Calculated properties

Compound & Space group & Case & Functional & Result \\
\hline
bismuth telluride Bi$_2$Te$_3$ & - & free-standing 2D crystal, -0.5% equibiaxial in-plane strain & PET-OMat-S+D3(BJ) (machine-learned potential) & E$_{strain}$ 0.308 meV per atom; mean normal membrane stress (tension positive) -0.302 N/m \\
rhombohedral cadmium zinc tin oxide CdZnSn$_2$O$_6$ & R3 & - & GGA-PBEsol & m$_e$* 0.16 m_0 \\
monoclinic FeCrSiGe & P2$_1$ & -0.5% (100) biaxial strain & GGA-PBEsol & distance from silicon to the furthest atom in its first coordination sphere 2.602 Å; lattice strain perpendicular to the (100) planes 0.346 % \\
MgZnCo2F10 & C2 & - & optB88-vdW & maximum local spin moment 3.062 Bohr magnetons \\
trigonal Sn$_3$SiO$_8$ & P3m1 & - & GGA-PBE & formation enthalpy -1.6 eV per atom \\
monoclinic cobalt platinum nickel silicide Co$_2$PtNiSi$_4$ & Pm & - & GGA-PBEsol & near-Fermi-level density of states (DOS, window half-width ≈ 0.2 eV) 0.259 states/eV per atom \\
orthorhombic SrSnO$_3$ & Pnma & +2% strain applied along the [010] axis & PBE+D3 & m$_e$* 0.40 m_0 \\
LiAuS2 & C2/c & - & GGA-PBE & m$_e$* 0.55 m_0 \\